Simulation summary

ZrTiSn<sub>2</sub>S<sub>8</sub>, freestanding sheet / DFT (LDA) / mixing energy relative to isostructural ZrSnS<sub>4</sub> and TiSnS<sub>4</sub> sheets: 3.214 meV/atom